Calculated properties

Compound	Symmetry	Case	Theory	E_surf [J m-2]
cubic Co3ZnN	#221	(2 1 1) slab	r2SCAN meta-GGA	2.0
CaZrNi2As2	P63/mmc	(0001) surface, no spin	r2SCAN+rVV10	1.4
tetragonal Sc20O19	#87	(0 0 1) slab	r2SCAN meta-GGA	1.1
Sr2BeSi2O7	P-421m	(201) surface	r2SCAN meta-GGA	1.0